Simulation summary

* CsNaHfF6 (P-31c): r2SCAN shifted to the HSE06 gap long-wavelength limit of the optical refractive index n∞ 1.39, high-frequency dielectric constant ε∞ 1.94, index of refraction n for 589 nm light 1.40, static electronic birefringence 0.002, optical birefringence at 589 nm 0.002, Abbe number 86
* LiCrP2S6 (#15): r2SCAN+rVV10 elastic constant C11 83.8 GPa, elastic constant C12 19.8 GPa, elastic constant C13 7.9 GPa, elastic constant C22 97.3 GPa, elastic constant C23 5.8 GPa, elastic constant C33 26.7 GPa
* intermetallic VPd7 (#139): r2SCAN + spin-orbit coupling MCA constant 0.066 MJ/m³, magnetic anisotropy energy (MAE) 0.048 meV per magnetic atom
* C6H8NO3P (#4): r2SCAN r2SCAN-calculated gap in the absence of spin-orbit effects 4.26 eV